{"formula": "In6GaAs6Sb", "sg": "P1", "case": "neutral In interstitial, 28-atom cell", "xc": "GGA-PBEsol", "calculated gap between filled and empty levels [eV]": 0.000}
{"formula": "monoclinic Cu2CdGeS3Se(010) slab", "sg": "Cm, no. 8", "case": "11.7 Å film", "xc": "r²SCAN", "calculated smallest direct gap [eV]": 1.126}
{"formula": "tetragonal KAg2PSe4(100) slab", "sg": "I-42m, no. 121", "case": "3.4 Å film", "xc": "r2SCAN+rVV10", "calculated smallest direct gap [eV]": 2.367}
{"formula": "BiInSe3", "sg": "Pnma", "case": "(001) surface, 13.5 Å film", "xc": "GAM", "electron affinity [eV]": 4.05}
{"formula": "hexagonal ScCuIn", "sg": "P63/mmc, no. 194", "xc": "r²SCAN", "density of states within about 0.4 eV of the Fermi level [states/eV per atom]": 0.650}
{"formula": "NaRuO3", "sg": "C2/m", "xc": "GGA-PBEsol", "volume [Å³ per atom]": 11.8}
{"formula": "monoclinic MoVS3Se", "sg": "Pm, no. 6", "case": "atomically thin sheet, 2 layers", "xc": "BEEF-vdW", "density of states within about 0.2 eV of the Fermi level [states/eV per atom]": 0.588}
{"formula": "GaSF", "case": "atomically thin sheet", "xc": "r²SCAN", "lattice constant a [Å]": 3.623, "lattice constant b [Å]": 5.075, "height between the outermost atoms [Å]": 4.213}